Task: estimate the r²SCAN with semicore states result for an O atom (bonded to 2 In and 2 Ga at 1.91 to 2.28 Å) in amorphous 3:2:1 indium-gallium-zinc oxide (quenched sample no. 3, free of defects) (remark: such values missed their lab check; a learned potential made the glass; the sign means little, as η is near 1).
Answer: ¹⁷O quadrupole coupling constant (C_Q) 2.50 MHz

Q: What does r2SCAN meta-GGA give for an O atom (bonded to 1 In and 3 Zn; 2.99 Å from the defect) at an O vacancy holding one H (charge +1; as H on metal; the missing O was bonded to 1 In and 2 Zn; nearest metals Zn at 1.7 Å, Zn at 1.9 Å, In at 2.2 Å, Zn at 3.3 Å and Zn at 3.5 Å) in a-In-Zn-O (cation ratio In:Zn = 1:1) (remark: such values missed their lab check; a learned potential made the glass)?
A: The ¹⁷O quadrupole coupling constant (C_Q) is -2.19 MHz and the asymmetry parameter of the nuclear quadrupole interaction is 0.50.

Task: estimate the HSE06 on r²SCAN geometries result for an O atom (bonded to 1 Ga and 3 Zn; 3.15 Å from the defect) (the lower in coupling of 2 such) at an O vacancy (charge 0; the missing O was bonded to 1 Ga and 3 Zn; nearest metals Zn at 1.4 Å, Zn at 1.8 Å, Zn at 1.8 Å, Ga at 3.2 Å and Zn at 3.2 Å) in a-Ga-Zn-O (cation ratio Ga:Zn = 1:2) (remark: such values missed their lab check; a learned potential made the glass; includes a lasting rearrangement of the glass; the sign means little, as η is near 1).
Answer: ¹⁷O quadrupole coupling constant (C_Q) -2.92 MHz

Task: estimate the HSE06 on r²SCAN geometries result for an O atom (neighbours Ga at 1.81 Å (which has 4 O), Zn at 1.98 Å (4 O), Zn at 2.01 Å (4 O); 3.98 Å from the defect) at interstitial H (charge -1; as H on metal; nearest metals Zn at 1.6 Å, Zn at 2.0 Å, Zn at 3.2 Å, Ga at 3.2 Å and Zn at 3.5 Å) in a-Ga-Zn-O (cation ratio Ga:Zn = 1:1) (remark: such values missed their lab check; a learned potential made the glass; usually not the lowest form at this charge; the sign means little, as η is near 1).
Answer: ¹⁷O quadrupole coupling constant (C_Q) -5.69 MHz and asymmetry parameter of the nuclear quadrupole interaction 0.93

Task: estimate the r²SCAN with semicore states result for an O atom (bonded to 4 In at 2.11 to 2.27 Å) (the higher in coupling of 2 such) in amorphous 10:1:1 indium-gallium-zinc oxide (quenched sample no. 5, free of defects) (remark: such values missed their lab check; a learned potential made the glass; the sign means little, as η is near 1).
Answer: ¹⁷O quadrupole coupling constant (C_Q) 3.06 MHz

Task: estimate the r2SCAN meta-GGA result for an O atom (bonded to 2 Ga and 1 Zn; to 3 Ga and 1 Zn without the defect; 2.64 Å from the defect) at an O vacancy (charge +2; the missing O was bonded to 2 Ga and 2 Zn; nearest metals Ga at 2.2 Å, Zn at 2.4 Å, Ga at 2.4 Å, Zn at 2.7 Å and Zn at 2.8 Å) in a-Ga-Zn-O (cation ratio Ga:Zn = 2:1) (remark: such values missed their lab check; a learned potential made the glass).
Answer: ¹⁷O quadrupole coupling constant (C_Q) 5.35 MHz and asymmetry parameter of the nuclear quadrupole interaction 0.52

Q: What does LAK on r²SCAN geometries give for an O atom (bonded to 1 In and 2 Ga; 3.48 Å from the defect) (the lower in coupling of 2 such) at an O vacancy (charge 0; the missing O was bonded to 3 Ga; nearest metals Ga at 1.6 Å, Ga at 2.0 Å, Ga at 2.1 Å, In at 3.3 Å and Ga at 3.4 Å) in a-In-Ga-O (cation ratio In:Ga = 1:2) (remark: such values missed their lab check; a learned potential made the glass; includes a lasting rearrangement of the glass; the sign means little, as η is near 1)?
A: The ¹⁷O quadrupole coupling constant (C_Q) is -4.33 MHz.

Q: What does LAK on r²SCAN geometries give for an O atom (bonded to 3 In at 2.03 to 2.22 Å) in amorphous 1:4:1 indium-gallium-zinc oxide (quenched sample no. 4, free of defects) (remark: such values missed their lab check; a learned potential made the glass)?
A: The ¹⁷O quadrupole coupling constant (C_Q) is 3.43 MHz.